Calculated properties

LDA gives Ga₂SeS [P6̄m2] an E_form of -0.6 eV/atom. PBE+D3(BJ) predicts that Ga₄TeSe₃ [P3m1] (uniaxial [0001] strain of +0.5%) has an effective mass of electrons of 0.09 m_0.